First-principles data

compound & space group & case & theory & remark & result \\
\hline
TiIrO$_{3}$ & R3c & - & LAK & doubtful: it includes the strain energy of another functional's geometry & enthalpy of formation -1.93 eV per atom \\
α-KBH$_{4}$(110) slab & F-43m & 7.1 Å film & DFT (LDA) & - & surface energy per unit area 0.36 J m-2 \\
Zr$_{4}$Co$_{4}$Bi$_{3}$Sb & P-43m & - & DFT (PBE) & doubtful & mean electronic dielectric constant ε$_{∞}$ 20.25; static refractive index n(0) averaged over directions 4.500 \\
Zr$_{2}$Ti$_{3}$MoN$_{6}$ & Cm & - & PET-OMat-S (machine-learned potential) & - & bulk modulus B 251 GPa \\
HfPtS$_{4}$ & C2/m & - & PBE+D3(BJ) & - & calculated bandgap energy 0.42 eV \\
TiSnS$_{4}$ & P2/m & sheet, 2 layers & PBE+D3(BJ) & doubtful & electron work function 6.37 eV \\
Al$_{5}$GaN$_{6}$(10-10) slab & P31m & 14.1 Å film & PW91 & doubtful: it includes the strain energy of another functional's geometry & surface energy per unit area 2.27 J m-2 \\
ThRu$_{2}$Ge$_{2}$(100) slab & I4/mmm & 4.2 Å film & DFT (PBEsol) & - & surface energy per unit area 1.84 J m-2 \\